With DFT-PBEsol, we obtain for tetragonal Al₂CTe (P4̄m2, No. 115) a Debye characteristic temperature from elastic data of 378.4 K.

Calculations on monoclinic Na₂HfO₃ (C2/c, No. 15) with DFT-PBEsol yield a Debye characteristic temperature from elastic data of 327.8 K.

With DFT-PBEsol, we obtain for SrMg5P4 (P-3m1) a Debye characteristic temperature from elastic data of 433.8 K.

With optB88-vdW, we obtain for TlIrTe2 (P-3m1) a Debye characteristic temperature from elastic data of 167.0 K.

Calculations on cubic Mg₂ScAu (F4̄3m, No. 216) with DFT-PBEsol yield a Debye characteristic temperature from elastic data of 299.3 K.

With DFT-r2SCAN, we obtain for orthorhombic Sc₃Se (Cmcm, No. 63) a Debye characteristic temperature from elastic data of 384.8 K.

Calculations on monoclinic LaThN₂I (P2₁/m, No. 11) with DFT-PBEsol yield a Debye characteristic temperature from elastic data of 181.9 K.

Calculations on tetragonal LaAgMoWO₈ (I4̄, No. 82) with PET-OMAD-S (machine-learned potential) yield a Debye characteristic temperature from elastic data of 238.8 K.

With optB88-vdW, we obtain for tetragonal SrIn₂Se₄ (I422, No. 97) a Debye characteristic temperature from elastic data of 194.6 K.

Calculations on orthorhombic NiBiSe (Pmn2₁, No. 31) with DFT-HSE06 yield a Debye characteristic temperature from elastic data of 250.8 K.

Calculations on rhombohedral RbK₂ScCl₆ (R3̄, No. 148) with DFT-PBEsol yield a Debye characteristic temperature from elastic data of 181.0 K.

Calculations on Ru3Co2Al5 (P2/m) with DFT-PBEsol yield a Debye characteristic temperature from elastic data of 566.4 K.

With DFT-PBEsol, we obtain for YBiO2S (P3m1) a Debye characteristic temperature from elastic data of 357.2 K.

Calculations on tetragonal Hf₂TiAl (P4/mmm, No. 123) with DFT-PBEsol yield a Debye characteristic temperature from elastic data of 333.2 K.

With DFT-PBEsol, we obtain for orthorhombic Pd₅In (Cmmm, No. 65) a Debye characteristic temperature from elastic data of 291.6 K.

Calculations on orthorhombic La₂PdSi₃ (Pmm2, No. 25) with DFT-HSE06 yield a Debye characteristic temperature from elastic data of 364.9 K.